[HSE06] KMoO(P2O7) (P21/c): largest unsigned sphere-projected magnetic moment among molybdenum sites = 0.42 μB
[HSE06] rhombohedral UCmO4 (R-3m, #166): largest absolute local magnetic moment on Cm (within atomic spheres) = 6.49 μB, largest unsigned sphere-projected magnetic moment among uranium sites = 0.87 μB
[HSE06] trigonal RhLiKF6 (P312, #149): largest unsigned sphere-projected magnetic moment among rhodium sites = 0.63 μB
[HSE06] monoclinic MnNa3Cl6 (P21/c, #14): largest unsigned sphere-projected magnetic moment among manganese sites = 3.76 μB
[HSE06] Na4LiNi5O10 (C2/m): largest unsigned sphere-projected magnetic moment among nickel sites = 0.92 μB, largest unsigned sphere-projected magnetic moment among oxygen sites = 0.14 μB
[HSE06] TlAg2SnBr8 (P-1): largest unsigned sphere-projected magnetic moment among bromine sites = 0.27 μB, largest unsigned sphere-projected magnetic moment among silver sites = 0.11 μB
[HSE06] triclinic Na2IrO6H6 (P-1, #2): largest unsigned sphere-projected magnetic moment among iridium sites = 0.53 μB
[HSE06] monoclinic MnBaCl6 (C2/c, #15): largest unsigned sphere-projected magnetic moment among manganese sites = 3.16 μB
[HSE06] monoclinic AmCrLiF6 (P21/c, #14): largest unsigned sphere-projected magnetic moment among americium sites = 5.94 μB, largest unsigned sphere-projected magnetic moment among chromium sites = 2.73 μB
[HSE06] MgMnF4 (P21/c): largest unsigned sphere-projected magnetic moment among manganese sites = 4.25 μB
[HSE06] monoclinic UScLi4O6 (C2, #5): largest unsigned sphere-projected magnetic moment among uranium sites = 0.86 μB
[HSE06] C2H9MnNO7P2 (Cc): largest unsigned sphere-projected magnetic moment among manganese sites = 4.25 μB
[HSE06] rhombohedral Cr15NiO24 (R3, #146): largest unsigned sphere-projected magnetic moment among chromium sites = 2.43 μB, largest unsigned sphere-projected magnetic moment among nickel sites = 1.51 μB
[HSE06] HgFe2Br8 (C2/m): largest unsigned sphere-projected magnetic moment among iron sites = 3.90 μB, largest unsigned sphere-projected magnetic moment among bromine sites = 0.18 μB
[HSE06] orthorhombic CuNa2O2 (Immm, #71): largest unsigned sphere-projected magnetic moment among copper sites = 0.68 μB, largest unsigned sphere-projected magnetic moment among oxygen sites = 0.17 μB
[HSE06] monoclinic AgO2F (P21, #4): largest unsigned sphere-projected magnetic moment among oxygen sites = 0.51 μB
[HSE06] cubic Nb2Lu2O7 (Fd-3m, #227): largest unsigned sphere-projected magnetic moment among niobium sites = 0.42 μB
[HSE06] CrWO4 (Pc): largest unsigned sphere-projected magnetic moment among chromium sites = 2.55 μB, largest unsigned sphere-projected magnetic moment among tungsten sites = 0.40 μB
[HSE06] monoclinic PtCoCl6 (C2/c, #15): largest unsigned sphere-projected magnetic moment among cobalt sites = 2.68 μB
[HSE06] tetragonal MoCuF6 (I4/mmm, #139): largest unsigned sphere-projected magnetic moment among molybdenum sites = 1.11 μB, largest unsigned sphere-projected magnetic moment among copper sites = 0.85 μB
[HSE06] C8H2Cu2O6 (R-3): largest unsigned sphere-projected magnetic moment among copper sites = 0.72 μB
[HSE06] monoclinic WCaSbO6 (C2/c, #15): largest unsigned sphere-projected magnetic moment among tungsten sites = 0.41 μB
[HSE06] rhombohedral Ti4LaS8 (R-3m, #166): largest unsigned sphere-projected magnetic moment among titanium sites = 0.62 μB
[HSE06] triclinic Ni2MgAsO6 (P1, #1): largest unsigned sphere-projected magnetic moment among nickel sites = 1.68 μB